First-principles data

PBEsol+SOC gives trigonal TaTi3C2As2 (P3m1) (remark: doubtful: it includes the strain energy of another functional's geometry) a formation energy of -0.92 eV atom⁻¹.
r2SCAN+D3(BJ) predicts that InGaSe2I2 (Cm) (-1.5% biaxial strain in the (010) plane) has a unit-cell edge length a of 15.11 angstrom, a cell length b of 4.049 angstrom, a lattice parameter c of 7.208 angstrom, a volumetric mass density of 5.051 g cm⁻³, an average nearest-neighbor distance ⟨d_NN⟩ of 2.541 angstrom and a smallest first-neighbour distance of indium of 2.615 angstrom.
MACE-MPA-0 (machine-learned potential) predicts that monoclinic Pd3Hg2 (C2/m) (on the lattice of Hg2Ag3) has a frequency of the lowest Γ-point optical mode (negative values denote imaginary frequencies) of 34.91 1/cm.
PET-OMat-S (machine-learned potential) predicts that K3HCl2 (P-3m1) (-1.5% uniaxial strain along [11-20]) has a strain energy per atom of 0.390 meV atom⁻¹ and a σ_uniaxial (tensile > 0) of -0.286 GPa.